Crystal & Space group & System & Functional & Remark & Result \\
\hline
CrCS & Pmn2$_{1}$ & - & LDA & doubtful: the cell's symmetry or starting geometry may have kept it from a lower structure & density of states N(E) averaged over approximately E$_{F}$ ± 0.2 eV 0.619 states/eV per atom \\
W2Mo & Fmmm & (010) surface, 4.5 Å film & GGA-PBE & - & density of states N(E) averaged over approximately E$_{F}$ ± 0.2 eV 1.045 states/eV per atom \\
Ni$_{4}$CoFe$_{5}$ & P2/m & - & WC & - & density of states N(E) averaged over approximately E$_{F}$ ± 0.2 eV 0.745 states/eV per atom; spin polarisation near the Fermi level -42.74 %; largest single-site spin moment (m$_{max}$) 2.618 μ_B \\
AlW$_{2}$N & P6$_{3}$/mmc & (10$\bar{1}$0) slab, 4.9 Å film & GGA-PBE & - & density of states N(E) averaged over approximately E$_{F}$ ± 0.2 eV 0.765 states/eV per atom \\
B2 AuMg & - & (110) slab, 4.7 Å film & GGA-PBE & - & density of states N(E) averaged over approximately E$_{F}$ ± 0.2 eV 0.489 states/eV per atom \\
AgLi & P6$_{3}$/mmc & (10$\bar{1}$0) slab, 10.2 Å film & GGA-PBE & - & density of states N(E) averaged over approximately E$_{F}$ ± 0.2 eV 0.361 states/eV per atom \\
Hf$_{2}$CN & R$\bar{3}$m & (10$\bar{1}$0) slab, 5.5 Å film & LDA & - & density of states N(E) averaged over approximately E$_{F}$ ± 0.2 eV 0.532 states/eV per atom \\
GeSe$_{2}$ & P$\bar{3}$m1 & isolated sheet, 4 layers & PBE+D3(BJ) & - & density of states N(E) averaged over approximately E$_{F}$ ± 0.2 eV 0.271 states/eV per atom \\
L12 AuCu3 & Pm-3m & (111) surface, 6.4 Å film & GGA-PBEsol & doubtful & density of states N(E) averaged over approximately E$_{F}$ ± 0.2 eV 0.511 states/eV per atom \\
SnP & - & (100) slab, about 12 Å thick & rev-vdW-DF2 & - & density of states N(E) averaged over approximately E$_{F}$ ± 0.2 eV 0.309 states/eV per atom \\
CrB-type YbSi & Cmcm & (001) slab, 3.8 Å film & GGA-PBEsol & doubtful & density of states N(E) averaged over approximately E$_{F}$ ± 0.2 eV 1.219 states/eV per atom \\
PbFeRu$_{2}$ & Fm$\bar{3}$m & (110) slab, 11.0 Å film & r²SCAN & - & density of states N(E) averaged over approximately E$_{F}$ ± 0.2 eV 0.675 states/eV per atom; spin polarisation near the Fermi level -7.15 %; largest single-site spin moment (m$_{max}$) 3.402 μ_B \\
NbHfCN & P3m1 & (11$\bar{2}$0) slab, 6.2 Å film & GGA-PBEsol & - & density of states N(E) averaged over approximately E$_{F}$ ± 0.2 eV 0.594 states/eV per atom \\
RuCuAl4 & P4/nmm & (100) surface, 4.1 Å film & PBE+rVV10L & - & density of states N(E) averaged over approximately E$_{F}$ ± 0.2 eV 0.606 states/eV per atom \\
L10 PtCo & - & (110) slab, 3.8 Å film & GGA-PBEsol & - & density of states N(E) averaged over approximately E$_{F}$ ± 0.2 eV 1.554 states/eV per atom; spin polarisation near the Fermi level -72.15 %; largest single-site spin moment (m$_{max}$) 2.017 μ_B \\
face-centered cubic Al & - & - & LDA & - & density of states N(E) averaged over approximately E$_{F}$ ± 0.2 eV 0.380 states/eV per atom; avg. Fermi velocity v$_{F}$ 14.96 10⁵ m/s \\
CrB-type ZrSi & - & (001) slab, 13.1 Å film & GGA-PBE & - & density of states N(E) averaged over approximately E$_{F}$ ± 0.2 eV 0.347 states/eV per atom \\
InGaTe2 & R-3m & - & GGA-PBE & - & density of states N(E) averaged over approximately E$_{F}$ ± 0.2 eV 0.457 states/eV per atom; avg. Fermi velocity v$_{F}$ 8.301 10⁵ m/s \\
AuGa & Pnma & (001) surface, 9.4 Å film & PBEsol+D3 & doubtful & density of states N(E) averaged over approximately E$_{F}$ ± 0.2 eV 0.385 states/eV per atom \\
TaNbN & P3m1 & (11-20) surface, 7.7 Å film & GGA-PBE & - & density of states N(E) averaged over approximately E$_{F}$ ± 0.2 eV 0.622 states/eV per atom \\
CoCu & P-6m2 & - & GGA-PBEsol & - & density of states N(E) averaged over approximately E$_{F}$ ± 0.2 eV 1.035 states/eV per atom; avg. Fermi velocity v$_{F}$ 3.121 10⁵ m/s; spin polarisation near the Fermi level -67.29 %; largest single-site spin moment (m$_{max}$) 1.619 μ_B; Hill-averaged shear modulus G$_{H}$ 75.73 GPa; Hill Young's modulus E$_{H}$ 202.3 GPa \\
Zr$_{3}$Si$_{2}$ & P4/mbm & (100) slab, 10.7 Å film & LDA & - & density of states N(E) averaged over approximately E$_{F}$ ± 0.2 eV 1.020 states/eV per atom \\
PbPd$_{2}$Y$_{2}$ & P4/mbm & - & optB88-vdW & doubtful & density of states N(E) averaged over approximately E$_{F}$ ± 0.2 eV 0.559 states/eV per atom \\
Ti4Al2CN & P-3m1 & (10-10) surface, 7.9 Å film & GGA-PBEsol & - & density of states N(E) averaged over approximately E$_{F}$ ± 0.2 eV 0.727 states/eV per atom \\
W$_{2}$GeSi$_{3}$ & P4mm & (110) slab, 9.2 Å film & rev-vdW-DF2 & doubtful & density of states N(E) averaged over approximately E$_{F}$ ± 0.2 eV 0.507 states/eV per atom \\
CaF2-type NiSi$_{2}$ & - & (111) slab, 15.6 Å film & GGA-PBE & - & density of states N(E) averaged over approximately E$_{F}$ ± 0.2 eV 0.320 states/eV per atom \\
Co$_{2}$FeWP$_{2}$ & Pmn2$_{1}$ & (100) slab, 3.6 Å film & GGA-PBEsol & - & density of states N(E) averaged over approximately E$_{F}$ ± 0.2 eV 1.032 states/eV per atom; spin polarisation near the Fermi level -31.12 %; largest single-site spin moment (m$_{max}$) 2.152 μ_B \\
AlSc$_{2}$ & P6$_{3}$/mmc & (10$\bar{1}$0) slab, 12.7 Å film & GGA-PBE & - & density of states N(E) averaged over approximately E$_{F}$ ± 0.2 eV 1.015 states/eV per atom \\
ScS & - & (001) slab, about 8 Å thick, with In for the outermost Sc & LDA & - & density of states N(E) averaged over approximately E$_{F}$ ± 0.2 eV 0.898 states/eV per atom \\
Co$_{2}$B & I4/mcm & (101) slab, 6.5 Å film & GGA-PBE & - & density of states N(E) averaged over approximately E$_{F}$ ± 0.2 eV 1.219 states/eV per atom; spin polarisation near the Fermi level -59.60 %; largest single-site spin moment (m$_{max}$) 1.303 μ_B \\
MoNbAs$_{4}$ & C2/m & (100) slab, 4.2 Å film & r²SCAN+rVV10 & - & density of states N(E) averaged over approximately E$_{F}$ ± 0.2 eV 1.014 states/eV per atom \\
CoNiCu & C2/m & (100) surface, 18.3 Å film & GGA-PBE & - & density of states N(E) averaged over approximately E$_{F}$ ± 0.2 eV 1.021 states/eV per atom; spin polarisation near the Fermi level -66.47 %; largest single-site spin moment (m$_{max}$) 1.727 μ_B \\